Computed values

PBEsol on HSE06 geometries gives the complex formed by substitutional titanium on the aluminum site and substitutional carbon on the nitrogen site in AlN (aluminum nitride) (charge +1, spin 1/2, about C3v symmetry, nucleus: Al with 3 N at 1.87 to 1.89 Å and 1 C at 1.98 Å, 1.98 Å from the atom with the most spin, mean of 3 alike) a ²⁷Al nuclear quadrupole coupling constant (NQCC) of 3.61 MHz and a net unpaired spin inside the atomic Voronoi polyhedron of 0.008 electrons.